DFT results

Q: What does r2SCAN on HSE06 geometries give for the fluorine–scandium complex (F_i–Sc_Si) in 4H-carborundum (4H polytype, charge +1, spin 1/2, on the quasi-cubic site of Si, about Cs symmetry, nucleus: Si with 4 C at 1.84 to 1.97 Å and 1 Sc at 2.60 Å, 1.88 Å from the atom with the most spin)?
A: The net spin within the atom's Voronoi cell is 0.005 electrons.

Task: estimate the HSE06 on r2SCAN geometries result for an O atom (bonded to 3 In and 1 Ga; 2.75 Å from the defect) at interstitial H (charge -1; as H on metal; nearest metals Ga at 1.6 Å, Ga at 2.9 Å, In at 3.0 Å, Zn at 3.5 Å and Ga at 3.5 Å) in amorphous indium gallium zinc oxide with an atomic ratio of In:Ga:Zn = 3:2:1 (remark: such values missed their lab check; a learned potential made the glass; usually not the lowest form at this charge).
Answer: C_Q(¹⁷O) -2.22 MHz

Q: What does DD-PBE0 on HSE06 geometries give for the hydrogen–scandium complex (H_i–Sc_Zr) in monoclinic zirconium oxide (charge +1, spin 1/2, about C1 symmetry, nucleus: O with 3 Zr at 2.06 to 2.15 Å, 2.74 Å from the atom with the most spin) (remark: a lower, rearranged state exists)?
A: The ¹⁷O A_iso is -4.98 MHz, the electron–nuclear dipolar coupling constant T for ¹⁷O (A∥ = A_iso + 2T) is -7.43 MHz, the ¹⁷O quadrupolar coupling constant C_Q is 0.75 MHz and the net spin within the atom's Voronoi cell is 0.042 electrons.

Q: What does r2SCAN molecular dynamics give for one impact of a neutral 25 eV Br atom on restructured variant of non-crystalline Si3N4 carrying both NH and F (normal incidence, impact parameter 1.77 Å to H (0.7 Å above the top) and 1.30 Å to N (at the top), slab at 0 K, depths below the host's highest atom, negative above it) (remark: one trajectory, not a mean; a learned potential made the glass)?
A: The distance from the projectile to the nearest atom at 47.3 fs is 1.77 Å, the distance from the projectile to the nearest atom at 67.6 fs is 2.15 Å, the distance from the projectile to the nearest atom at 148 fs is 2.31 Å, the distance from the projectile to the nearest atom at 269.7 fs is 2.74 Å, the distance from the projectile to the nearest atom at 390.7 fs is 2.80 Å and the distance from the projectile to the nearest atom at 470.8 fs is 3.10 Å.

Q: What does optB88-vdW on rev-vdW-DF2 geometries give for an ordered monolayer of the sulfonic acid C6H6O3S (R-SO3H → RSO3* + ½ H2, R = phenyl) on bare Ta(110) (3.72 molecules per nm², 2 per cell) (remark: not checked against measurements; a ring has leant over, and binds through its carbons)?
A: The monolayer formation energy per molecule from the uncoated substrate and the vapor (negative values favorable) is -3.66 eV.

Q: What does rev-vdW-DF2 give for the breakup of surface-bound RuCl2(CO)3 into adsorbed RuCl2(CO)2 and CO fragments on the (0001) face of ruthenium already carrying 7.9 NH per square nanometer (slab cell with a surface area of 1.02 nm²) (remark: this method missed its lab check on clean surfaces' barriers; the barrier may be too high, as the path starts above the reactants' lowest state; the layer rearranges into a higher form than its reference, and a lower one may exist)?
A: The E_TS relative to the gas-phase reactant is -3.03 eV and the change in apparent activation energy relative to the clean surface, both measured from the gas phase is 1.60 eV.

Q: What does r2SCAN molecular dynamics give for the recoil ejection of HfF from the surface of initially bare amorphous HfO2, with O replaced by 2 F at 2.5 per nm² (Hf at z_top − 2.83 Å (z_top = highest atom), HfF kicked as one unit along the outward normal with its shared ligands, bonded to the surface via 3 Hf-O, 3 Hf-F and 1 F-Hf, A = 1.19 nm², T = 0 K, 17.96 eV recoil, single trajectory, fragment = kicked atoms + ligands that went with them − any that came off) (remark: may be off, as the trajectory didn't conserve energy well; a learned potential made the glass)?
A: The restoring (binding) force on the ejecting fragment at 151.44 fs is 2.87 eV/Å, the restoring (binding) force on the ejecting fragment at 198.04 fs is 2.32 eV/Å, the restoring (binding) force on the ejecting fragment at 262.64 fs is -0.07 eV/Å, the restoring (binding) force on the ejecting fragment at 310.01 fs is 3.07 eV/Å and the restoring (binding) force on the ejecting fragment at 361.48 fs is 5.68 eV/Å.

Q: What does one-shot HSE06 on r2SCAN+rVV10 orbitals and geometries give for a slab model of the orthorhombic Pca21 HfO2 (111) surface (free-standing, 6 cation layers) (polar axis c, 1 OH⁻ on the positive face and 1 H⁺ on the negative face, with 2 Y for Hf and 1 O vacancy per 45 Å² cell, dopants in the outermost cation layer at the negative face) (remark: the same calculation in r2SCAN+rVV10 missed its lab check; includes a lasting rearrangement of the host)?
A: The ΔE_seg of Y from the middle of the slab (favorable if < 0) is -0.785 eV per Y.

Q: What does HSE06 give for the hydrogen–boron complex (H_i–B_C) in C (carbon) (space group Fd-3m) (total magnetization (μB): 1 for q = -1, 0 for q = -2) (remark: the pair isn't bound at some charges)?
A: The configuration coordinate displacement ΔQ for the -1/-2 transition is 0.32 amu^½ Å and the maximum displacement of any atom between the q = -1 and q = -2 geometries is 0.07 Å.

Q: What does HSE06 on r2SCAN geometries give for an O atom (neighbours Ga at 1.83 Å (which has 4 O), Ga at 1.83 Å (3 O), Zn at 1.99 Å (4 O); 3.3 Å from the defect) at an O vacancy (charge +1; the missing O was bonded to 2 Ga and 1 Zn; nearest metals Ga at 1.8 Å, Zn at 1.9 Å, Ga at 2.2 Å, Ga at 2.7 Å and Zn at 3.3 Å) in amorphous Ga-Zn-O with Ga:Zn = 2:1 (remark: a learned potential made the glass; this form is never the stable one in HSE06)?
A: The atomic s spin population ρ_s in the PAW sphere is 0.006 electrons and the l = 1 projected spin population in the atom's PAW augmentation sphere is 0.055 electrons.

Q: What does RPBE//rev-vdW-DF2 give for the reaction Rh(acac)3* + H* → Rh(acac)2* + Hacac* on Rh(211) precovered with 10.1 H per nm² (1.78 nm² cell, Hacac: acetylacetone (enol), acac: acetylacetonate) (remark: the barrier may be too low, as DFT didn't follow the whole path; a lower path may have been missed; only an estimate, as no saddle converged)?
A: The energy barrier measured from the isolated adsorbed reactants is 1.74 eV.

Task: estimate the PBE0-D3(BJ)//ωB97X-D3(BJ) result for the gas-phase ion-pair formation e⁻ + YEt2(NH2) → YEt2⁺ + NH2⁻ + e⁻ (remark: not checked against measurements).
Answer: thermochemical threshold at 0 K 8.70 eV

Task: estimate the rev-vdW-DF2 result for the reaction Ir(Me-amd)(CO)2* → Ir(CO)2* + Me-amd* on Ir(111) precovered with 11.2 Al per nm² (1.61 nm² cell, Me-amd: N,N'-dimethylacetamidinate) (remark: the surface itself rearranges; the search may have missed a lower arrangement of the layer).
Answer: r(Ir···C) of the scissile bond in the transition structure 2.69 Å, transition-state imaginary-mode wavenumber with immobile slab atoms, sign dropped 159 cm-1, net Bader charge of the adsorbate at the transition state -3.68 e and E_ZPE(TS) − E_ZPE(IS) -0.02 eV

Q: What does ωB97M-V/SMD//B3LYP-D4 give for the aqueous cleavage of the Si-N bond of Si(NH2)2(OH)-NHSiH3 (a cluster model of silicon nitride) by F⁻ (no further explicit waters, etchant at 1 mol/L, associative path) (remark: this method missed its lab check; with so few waters the barrier may be far off; ωB97M-V's Si-N barriers are far below those from measured etch rates)?
A: The ΔG‡(25 °C, largest rise from reactants or any earlier minimum) is 72.4 kJ/mol, the log10(k_Eyring/s⁻¹) per bond at 25 °C with 1 mol/L etchant is 0.1 and the decimal logarithm of the second-order Eyring rate coefficient per bond in dm³ mol⁻¹ s⁻¹ at 25 °C and infinite dilution is 5.1.

Q: What does LC-ωPBE-D3(BJ)/SMD//B3LYP-D4 give for Zr–O bond cleavage in Zr(OH)3-OZr(OH)3 (a cluster model of ZrO2) by HF in aqueous solution (explicit solvation by 2 extra H2O, etchant conc. 1 M, alternate mechanism to the lowest found, via initial addition of the new ligand to the metal) (remark: this method missed its lab check; the metal has fewer neighbors than in many solids, so may react far more easily than its film; the metal may hold too few waters; ωB97M-V's barriers on metals are below measured ones; forms with a further bridge, which can be much lower, were left out)?
A: The ΔG‡(25 °C, largest rise from reactants or any earlier minimum) is 49.7 kJ/mol.

Q: What does transition-state theory with Eckart tunneling on PBE0-D3(BJ)//ωB97X-D3(BJ) give for the vapor-phase conversion of Ta(CH3)3Cl2 and CF3 into Ta(CH2)(CH3)2Cl2 and CHF3 by an abstraction mechanism (remark: not checked against measurements)?
A: The log10 k_HPL at 100 °C (k in cm³/molecule/s) is -16.1, the log10 k_HPL at 200 °C (k in cm³/molecule/s) is -15.7, the log10 k_HPL at 300 °C (k in cm³/molecule/s) is -15.4 and the log10 k_HPL at 400 °C (k in cm³/molecule/s) is -15.2.